Calculated properties

| Formula | Method | Result |
|---|---|---|
| I4/mmm Ba2HfS4(001) on Fd-3m Si(100) | r2SCAN+rVV10 with HSE06 band edges | hole barrier from Ba₂HfS₄ into Si -2.02 eV; electron barrier from Si into Ba₂HfS₄ -1.51 eV |
| SnS on HfS2 | r2SCAN+rVV10 | interlayer adhesion energy 17.1 meV/Å^2; d_int 3.27 Å; potential step due to the interface dipole -0.306 eV |